Computed values

| formula | space group | functional | ΔE_f [eV atom⁻¹] |
|---|---|---|---|
| ThZnAsN | #129 | r2SCAN meta-GGA | -1.32 |